Q: What does r2SCAN give for Al3B3As4Sb2 [P3m1]?
A: The calculated E_g is 0.00 eV.

Task: estimate the r2SCAN result for YSeO3F [P2_1/m] (under uniaxial strain of +1.5% in the [100] direction).
Answer: largest Y–ligand distance in the first coordination shell 2.396 Å and strain averaged over the two transverse directions -0.330 %